First-principles data

formula  space group  system  functional  r²SCAN adsorption energy of HCOO [eV]
Ca2MnO4  I41/acd  (001) surface  r²SCAN  -0.39